formula, case, functional, "min. C-Ru interatomic distance, d_min [Å]", net atomic charge of the C solute from Bader analysis [e], C solute Voronoi volume [Å3]
interstitial C at the (10 6̄ 4̄ 1)/(8 6̄ 2̄ 9̄) asymmetric grain boundary (70°) of hcp Ru, "site ranked 3 of 94 from the most stable by a learned potential, 0.99 solute atoms per nm²", DFT-r2SCAN, 1.96, -0.79, 10.2